Simulation summary

La4GeAsSe2 (space group Cmmm)
functional: vdW-DF-cx
theoretical band gap: 0.00 eV